Task: estimate the DFT-PBEsol result for Sc3SbIn2F14 (Imm2) (remark: doubtful).
Answer: electron effective mass m* 3.88 m0